{"compound": "zincblende GaP", "system": "vacant Ga site neighboring a vacant P site (Va_Ga–Va_P), charge -3, spin 1/2, about Cs symmetry, nucleus: Ga with 3 P at 2.42 to 2.53 Å and 1 Ga at 2.82 Å, 3.46 Å from the atom with the most spin, mean of 2 alike", "method": "r²SCAN on HSE06 geometries", "Voronoi spin population of the atom [electrons]": 0.048}
{"compound": "clean (0001) facet of Ru", "system": "(benzene)(1,3-cyclohexadiene)ruthenium adsorbed on a full inhibitor layer of acetic acid (bound by AcOH → C2H3O2* + ½ H2; 7.6 per nm²), less one molecule per cell,, 1.57 nm² slab cell, gas phase at 10 Pa", "method": "transition-state theory on r²SCAN+rVV10", "remark": "not checked against measurements; with estimated vibrations", "common logarithm of the fraction of sites occupied by the intact molecule at equilibrium at 250 °C, disregarding reactions": -9.7}